{"compound": "TlIrTe₂", "space_group": "P3̄m1", "system": "constrained to the KIrTe₂ lattice", "method": "DFT-HSE06", "minimum optical phonon frequency ω_min at the Γ point (imaginary modes negative) [cm-1]": 32.08}
{"compound": "TiSiO₄ (titanium orthosilicate)", "space_group": "Pmc2₁", "method": "WC", "calculated smallest direct gap [eV]": 2.254}
{"compound": "In₅P₂As₂Sb", "space_group": "I4̄m2", "method": "PET-OMat-S (machine-learned potential)", "elastic stiffness coefficient c44 [GPa]": 32.78, "Voigt-Reuss-Hill Poisson ratio ν_VRH": 0.279, "estimated Vickers hardness (empirical correlation) [GPa]": 3.738, "polycrystalline longitudinal sound velocity [km/s]": 3.983, "transverse acoustic velocity vT in polycrystalline form [km/s]": 2.206, "elastic Debye temperature θD [K]": 236.5}
{"compound": "BaSrBi2S5", "space_group": "Cm", "method": "DD-r2SCANH", "calculated band gap Eg [eV]": 2.2}
{"compound": "K₄ZnSb₂", "space_group": "R3̄m", "method": "DFT-PBEsol", "bulk modulus B [GPa]": 14}
{"compound": "GaAlNAs", "space_group": "R3m", "system": "[0001], [112̄0] shear strain component = +1.2%", "method": "AM05", "DOS within ~0.2 eV of EF [states/eV per atom]": 0.159, "mean Fermi speed [10⁵ m/s]": 5.162}
{"compound": "TiVGe₂Si₂", "space_group": "C2", "system": "constrained to the TiNbGe₂Si₂ lattice", "method": "DFT (LDA)", "DOS within ~0.2 eV of EF [states/eV per atom]": 0.433}
{"compound": "CdHg2Zn3Te6", "space_group": "Pmm2", "method": "PBEsol+D3(BJ)", "remark": "doubtful: the gap is so narrow that the bands may be inverted", "me* [m0]": 0.03}
{"compound": "NbAu2", "space_group": "P6/mmm", "system": "at 8 GPa", "method": "PET-OMAD-S (machine-learned potential)", "minimum optical phonon frequency ω_min at the Γ point (imaginary modes negative) [cm-1]": 46.12}
{"compound": "Cu₂MgSiSeTe₃", "space_group": "Cm", "method": "DFT-PBEsol", "heat of formation [eV per atom]": -0.3}
{"compound": "AuSi", "space_group": "Pnma", "method": "DFT-PBEsol", "heat of formation [eV per atom]": 0.0}
{"compound": "Al2InGa2As5", "space_group": "Cm", "method": "DFT-HSE06", "remark": "without LO-TO splitting", "highest optical phonon frequency at Γ [cm-1]": 364}
{"compound": "SiGe", "space_group": "P3m1", "system": "(0001) in-plane biaxial strain of +1.5%", "method": "Tersoff (force field)", "minimum optical phonon frequency ω_min at the Γ point (imaginary modes negative) [cm-1]": 69.73}
{"compound": "InGaAlN₃", "space_group": "P3m1", "system": "+2% [0001] uniaxial strain", "method": "r2SCANh", "calculated smallest direct gap [eV]": 1.688}
{"compound": "Mg₄SiGeO₈", "space_group": "F4̄3m", "method": "MACE-MPA-0+D3(BJ) (machine-learned potential)", "heat of formation [eV per atom]": -2.8}
{"compound": "CsAgAsCl₆", "space_group": "C2", "method": "SevenNet-l3i5 (machine-learned potential)", "remark": "without LO-TO splitting", "highest optical phonon frequency at Γ [cm-1]": 278}